Simulation summary

[DFT-r2SCAN] O vacancy with added H and F near the interface of orthorhombic Hf0.5Zr0.5O2(100) on amorphous SiO2, 0.3 Å from interface 1, on the orthorhombic Hf₀.₅Zr₀.₅O₂ side (remark: one site in one model; not checked against measurements): passivation reaction energy (negative if exothermic) exchanging atoms with H2 molecules and F2 molecules (Fermi level at mid-gap of orthorhombic Hf0.5Zr0.5O2) = -4.26 eV, passivation reaction energy (negative if exothermic) from HF (Fermi level at mid-gap of orthorhombic Hf0.5Zr0.5O2) = -1.45 eV
[rev-vdW-DF2] bare Au(111), ordered monolayer of the phosphonic acid C11H25O4P (R-PO(OH)2 → RPO3H* + ½ H2, R = 11-hydroxyundecyl), 3.43 molecules per nm², 1 per cell (remark: not checked against measurements; without the herringbone reconstruction): energy change per molecule on reaction of the gas with the uncoated surface (negative if energy is released) = -1.31 eV, area-normalized reaction energy with respect to the uncoated substrate and the vapor (negative values favorable) = -4.5 eV/nm², work function Φ of the uncoated substrate = 5.46 eV
[DFT-r2SCAN] an extra B atom in amorphous Ni50Zr50, relaxed from the largest voids, mean over sites (remark: a learned potential made the glass): net atomic charge of B at its resting site from Bader analysis = -1.19 e, volume assigned to boron at rest by Bader partitioning of the charge density = 11.9 Å³, magnetic moment on B at its relaxed site = 0 μ_B, dNN of B at its relaxed site = 2.00 Å
[RPBE + transition-state theory with r²SCAN vibrations] Al₃Hf (space group I4/mmm), D0_22-ordered, no deviation from stoichiometry (remark: the same calculation in r2SCAN missed its lab check on diffusion in compounds; a lower path may exist): activation energy for net-transport (non-tracer) diffusion of whole formula units in the basal plane at 300 °C = 3.28 eV, log10 of the mass-transport (not tracer) diffusion coefficient of whole formula units in cm²/s at 100 °C in the basal plane = -46.7, log10 of the mass-transport (not tracer) diffusion coefficient of whole formula units in cm²/s at 300 °C in the basal plane = -31.3, log10 of the mass-transport (not tracer) diffusion coefficient of whole formula units in cm²/s at 400 °C in the basal plane = -27.0
[r²SCAN-D4/SMD//B3LYP-D4 with no outer waters] aqueous conversion of [Y(C2H3O2)(OH)(H2O)5]⁺ (distorted dodecahedral, singlet, ligand bound by 2 carboxyl O) to [Y(C2H3O2)(OH)(H2O)6]⁺ (square antiprismatic, singlet, ligand bound by 1 carboxyl O), balanced by liquid water; ligand, in any protonation state: acetate (remark: not checked against measurements): standard-state Gibbs free energy change (25 °C) = 8.6 kJ/mol
[DFT-r2SCAN] amorphous In-Zn oxide (In:Zn = 2:1), O atom (bonded to 2 In and 2 Zn; 3.15 Å from the defect) at interstitial H (charge -1; as H on metal; nearest metals Zn at 1.7 Å, In at 2.0 Å, Zn at 2.5 Å, In at 3.1 Å and In at 3.3 Å) (remark: such values missed their lab check; a learned potential made the glass; usually not the lowest form at this charge; includes a lasting rearrangement of the glass): NQCC C_Q for ¹⁷O = 2.50 MHz, EFG asymmetry parameter η = 0.19
[DFT (LDA)] AlInSe₂Te monolayer of the α-In₂Se₃ structure type, stacked Se-Al-Te-In-Se upward from the bottom, relaxed from a polar starting structure with the fourfold-coordinated metal at the bottom and the sixfold-coordinated one on top (remark: not checked against measurements; rough, as the gap is nearly or fully closed; the polar form is unstable; another form is lower than the polar one): vertical centre-to-centre distance between the highest and lowest atoms = 6.77 Å, vertical position of the middle anion relative to the mean of the two metal heights (positive up) = 0.307 Å, vertical 2D polarization (up is positive) = -10.73 pC/m, electrostatic potential difference (top vacuum minus bottom vacuum) = -1.212 V
[DFT-r2SCAN] BTO (space group P4mm), decohesion between adjacent (101) planes, tetragonal perovskite structure, symmetric O/O termination, planes 0.05 Å apart (remark: in r2SCAN the structure is unstable, or nearly so, even before it's strained; may depend on the slab's thickness): largest local moment μ_max in the unrelaxed, widely separated halves = 0.32 μ_B
[r²SCAN+rVV10] α-AlF₃(11-20) surface, ligand transfer F* + AlCl(CH3)2 → Cl* + AlF(CH3)2, which hands Cl to a top Al atom (originally bonded to 5 F), 1.39 nm^2 surface supercell: ZPE correction to Ea (from the adsorbed state) = -0.01 eV, ΔZPE‡ (separated reactants → TS) = 0.05 eV, ΔZPE_ads (before reaction) = 0.07 eV, zero-point contribution to the reaction energy with reactants and products both at infinite separation = -0.01 eV
[one-shot HSE06 on r²SCAN+rVV10 orbitals and geometries] unsupported ultrathin film of rutile-phase TiO₂ (P42/mnm) consisting of 6 cation planes parallel to (110), p(2×1), clean surfaces, 2 Lu on Ti sites plus 1 O vacancy per 38 Å², dopants one cation layer below the surface (remark: not checked against measurements; one-shot gaps come out too wide in this compound; the k-mesh can miss a band edge; 4f levels left out): depth of the conduction band minimum below the vacuum level of the face near the dopants = 4.60 eV, electron affinity of the far surface = 4.33 eV, computed VBM–CBM gap (counting any surface states) = 4.02 eV
[rev-vdW-DF2] SiH₂Cl₂* → SiHCl₂* + H* on Si-terminated NbSi₂(10-12) with 13.7 Si/nm² preadsorbed, cell cross-section 1.53 nm^2 (remark: the layer has a lower arrangement that the search missed; the surface itself rearranges): breaking Si-H bond distance at the TS = 1.67 Å, transition-state imaginary-mode wavenumber with immobile slab atoms, sign dropped = 103 1/cm, q_ads(TS), net Bader charge = -0.34 e, change in forward activation energy on including zero-point energy = -0.08 eV
[RPBE + defect scattering theory] ruthenium aluminide (space group Pm-3m), Nᵢ–V_Ru complex (remark: not checked against measurements): residual resistivity per atomic percent in the dilute limit = 10.2 μΩ cm per at.%
[HISS] near-interface Si vacancy in SiO₂/Si₀.₇₅Ge₀.₂₅(001) with the Si₀.₇₅Ge₀.₂₅ strained to match Si, in the Si₀.₇₅Ge₀.₂₅, 7.8 Å away from interface 1, site bonded to 1 germanium and 3 silicon atoms (remark: one site in one model; the same calculation in HSE06 missed its lab check): thermodynamic charge-state transition energy (+1/0) from the valence band top of Si₀.₇₅Ge₀.₂₅ = 0.07 eV, thermodynamic charge-state transition energy (0/-1) from the valence band top of Si₀.₇₅Ge₀.₂₅ = 0.60 eV, thermodynamic charge-state transition energy (-1/-2) from the valence band top of Si₀.₇₅Ge₀.₂₅ = 1.02 eV
[r²SCAN+rVV10] bare MgO(100) surface, ligand transfer O* + GeF4 → O-GeF3* + F*, which hands F to a top Mg atom (originally bonded to 5 O), 1.41 nm^2 surface supercell (remark: not checked against measurements; a lower path may exist; the saddle may be that of another motion): energy barrier from the adsorbed state = 2.29 eV, apparent activation barrier relative to the separated reactants = -0.18 eV, activation energy of the reverse reaction = 0.03 eV
[RPBE] diffusion of the Al self-interstitial along the coincidence interface of RuAl(110) with N-terminated TiN(111), 13:21 coincidence cell, rotation angle 11.3°, TiN strained by 1.7% and -1.2% (remark: the same calculation in r2SCAN missed its lab check; an idealized interface; the defect's lowest form includes an antisite, and might come apart): point-defect segregation energy from bulk RuAl (negative if exothermic) = -2.67 eV
[DFT-HSE06] alpha-quartz silica (space group P3₂21), Ga_Si–Kᵢ complex, most favourable atomic arrangement for each defect charge (remark: the supercell may bias an open shell's anisotropy; depends on the cell's size; not checked against measurements): thermodynamic transition level ε(+1/0) relative to the valence band maximum at a hydrostatic volumetric strain of -1.5% = 0.627 eV, thermodynamic transition level ε(+1/0) relative to the valence band maximum at a hydrostatic volumetric strain of +1.5% = 0.589 eV, thermodynamic transition level ε(+1/0) relative to the valence band maximum under -2% biaxial strain in the (001) plane = 0.646 eV, thermodynamic transition level ε(+1/0) relative to the valence band maximum under +2% biaxial strain in the (001) plane = 0.550 eV, CTL (+1/0) from the valence band edge at -1% strain, [100] uniaxial loading, most favourable orientation = 0.643 eV, CTL (+1/0) from the valence band edge at +1% strain, [100] uniaxial loading, most favourable orientation = 0.583 eV
[DFT-r2SCAN] beta-gallium(III) oxide, Zr_Ga–V_O complex, Ga site with 6 O neighbours at a mean 2.00 Å and O site with 3 Ga neighbours at a mean 1.87 Å, magnetic moment 1 μ_B at q = +2 and 0 μ_B at q = +1, metastable configuration at q = +2 (remark: one charge is never the lowest (negative U); the pair isn't bound at some charges): mass-weighted structural difference ΔQ = (Σ mi ΔR_i²)^½ between charge states +2 and +1 = 3.63 amu^½ Å, maximum atomic displacement between charge states +2 and +1 = 0.27 Å
[r²SCAN+rVV10//rev-vdW-DF2] the reaction CCHCHCHO* → CCHCHCO* + H* on Pt(111) (remark: the same calculation in rev-vdW-DF2 missed its lab check): reaction barrier measured from the adsorbed reactant = 0.50 eV
[DFT-HSE06] freestanding monolayer 2H-MoTe₂ with CH₃ at the Te site (remark: the same atoms are lower as another defect; such values missed their lab check): (0/+1) level relative to the valence band maximum = 0.69 eV, (0/+1) level's depth below the conduction band minimum = 0.88 eV, vacuum-aligned ε(+1/0) = -4.53 eV, (-1/0) level relative to the valence band maximum = 1.23 eV, (-1/0) level's depth below the conduction band minimum = 0.34 eV, vacuum-aligned ε(0/-1) = -3.99 eV
[r²SCAN+rVV10//rev-vdW-DF2] Al(C2H5)2Cp adsorbed on Al-terminated Ni2Al3(10-11) (remark: the same calculation in rev-vdW-DF2 missed its lab check; an adsorbate's ring lies on the surface, and has nearly left its metal; some starts fell apart, so it may be short-lived): formation energy (against Al(C2H5)2Cp(g)) = -2.14 eV, formation energy E_f with respect to solid aluminum and gaseous CH₄ and H₂ = 7.53 eV
[harmonic transition-state theory on rev-vdW-DF2] the reaction Si2H6* → SiH3SiH2* + H* on Si-terminated NiSi2(111) precovered with 9.5 Cl per nm², 1.15 nm² cell (remark: this method missed its lab check on clean surfaces' barriers; the surface itself rearranges; the layer rearranges into a higher form than its reference, and a lower one may exist): log10 k_fwd (s⁻¹) at 200 °C = -4.6, log10 k_fwd (s⁻¹) at 300 °C = -1.8, log10 k_fwd (s⁻¹) at 400 °C = 0.1, common logarithm of the rate constant of the back reaction in s⁻¹ per site, at 300 °C and unit coverages = 5.9, log10 of the probability of reaction per impinging gas molecule at 300 °C, provided the layer does not block it = -14.6
[r²SCAN+rVV10//rev-vdW-DF2] the reaction Ru(CH3)Cp(CO)2* → Ru(cyclo[CCHCHCHCH])(CH3)(CO)2* + H* on Ru(0001) precovered with 6.3 CH3 per nm², 1.59 nm² cell (remark: the same calculation in rev-vdW-DF2 missed its lab check on clean surfaces' barriers; the layer rearranges into a higher form than its reference, and a lower one may exist; the search may have missed a lower arrangement of the layer; any barrier to entering the layer is left out): transition-state energy relative to the gas-phase reactant = -1.10 eV
[DD-RSH-CAM] CdI2-type hafnium disulfide, B_S (remark: not converged with the cell's size; an unsure finite-size correction): (+3/+5) level relative to the valence band maximum = 1.01 eV, (+3/+5) level's depth below the conduction band minimum = 1.06 eV
[binary-encounter-Bethe (BEB) theory on G0W0 levels//ωB97X-D3(BJ)] gaseous Si(CF3)2, name: bis(trifluoromethyl)silicon (remark: not checked against measurements): electron-impact TICS at 100 eV = 12.8 Å², electron-impact TICS at 200 eV = 11.5 Å², electron-impact TICS at 500 eV = 7.55 Å², electron-impact TICS at 1000 eV = 4.79 Å²
[DFT-HSE06] 4H-silicon carbide, Ir_Si, 4H polytype, charge -2, spin 3/2, on the hexagonal site of Si, about C3v symmetry, nucleus: Si with 4 C at 1.83 to 1.90 Å, 3.09 Å from the atom with the most spin, mean of 3 alike: Voronoi spin population of the atom = 0.026 electrons, atomic s spin population ρs (PAW sphere) = 0.003 electrons, integrated p spin density inside the atomic PAW sphere = 0.004 electrons, d-orbital spin population in the atom's PAW sphere = 0.005 electrons
[PBEsol ΔSCF on r²SCAN+rVV10 geometries] clean m-ZrO₂(-111), surface Zr atom (bonded to 5 O, and to F of the adsorbate; 0.7 Å below the adsorbate-free surface's top heavy atom) beside the adsorbed product of the step WF5* → WF4* + F* (earlier: WF6 dissociates at its bond to F), surface coverage 0.75 nm⁻² (remark: its lab check passed, but had no case like this; its calibration, in a metal, may not carry over; the product may have lower forms; less sure for a transition metal in a compound): Zr 3d5/2 core-level binding energy (CLBE, from the surface's pre-adsorption vacuum level, aligned to one measured peak) = 186.42 eV
[ωB97M-V/SMD//B3LYP-D4] third transition state in the aqueous cleavage of the Si-Si bond of SiH(SiH3)(OH)-SiH3 (a cluster model of silicon) by HF with H3O⁺, 3 further explicit waters, etchant at 1 mol/L, its parts already together, associative path; at this point: Si-Si breaks and 2 H transfers: WBI of the Si–Si bond to the leaving group = 0.47, intrinsic atomic orbital (IAO) charge on the Si center = 1.08 e, IAO partial charge of the leaving silicon atom = -0.11 e
[ωB97M-V/C-PCM//B3LYP-D4] the aqueous cleavage of the In-As bond of In(OH)2(H2O)-AsH2 (a cluster model of InAs) by OH⁻, 1 further explicit water, etchant at 1 mol/L, hydrolysis (remark: this method missed its lab check; the change with temperature is unreliable; the metal has fewer neighbors than in many solids, so may react far more easily than its film; the metal may hold too few waters; with so few waters the barrier may be far off; ωB97M-V's barriers on metals are below measured ones): log10 of the Eyring rate constant per bond (s⁻¹) at 80 °C and 1 M etchant = -2.9
[PW6B95-D3(BJ)//ωB97X-D3(BJ)] gas-phase SnH₂(CH₃)₂ + AlH₃ ligand-exchange product complex before dissociation into SnH₃(CH₃) and AlH₂(CH₃), calculated as a singlet (remark: not checked against measurements): ΔH(298 K) relative to separated reactants = -57.4 kJ/mol
[PW6B95-D3(BJ)//ωB97X-D3(BJ)] reactant complex of the gas-phase oxidative addition Ru(cod)(CO)2 + SiH2Cl2 → Ru(SiH2Cl)(cod)Cl(CO)2, singlet; cod: 1,5-cyclooctadiene (remark: not checked against measurements): ΔH(298 K) relative to separated reactants = -31.8 kJ/mol
[PBEsol with a finer k-mesh on r²SCAN+rVV10 geometries] shorted capacitor of wurtzite Al0.67Sc0.33N (0001) on Mo(110) and under Ti-ended TiN(111), 8 cation planes thick, ordered alloy with zigzag chains of the rarer cation, bcc Mo and rock-salt TiN strained to fit the film, abrupt single-domain model, at the bottom electrode (remark: the same calculation in r2SCAN+rVV10 missed its lab check; the top electrode is strained by up to 5.6%; includes any change in the interface's bonding): electron barrier with polarization pointing away from the electrode minus that with it pointing toward the electrode = -0.31 eV
[DFT-r2SCAN] ordered Hf₀.₅Zr₀.₅O₂ (space group Pc), Ga_Hf–Y_Zr complex, polar orthorhombic phase, Hf and Zr in alternate (001) planes, charge 0, atom: Ga with 6 O at 1.87 to 2.30 Å, part of the defect: net Bader charge on Ga in the ground state = 1.98 e